Simulation summary

ordered Ta₀.₅Nb₀.₅Pt₅ (space group C2/m)
functional: WC
density of states within about 0.4 eV of the Fermi level: 0.757 states/eV per atom